1. orthorhombic Cs2PdS2 [Immm], (010) face, 18.4 Å thick: r²SCAN+SOC conduction band minimum below the vacuum level 3.05 eV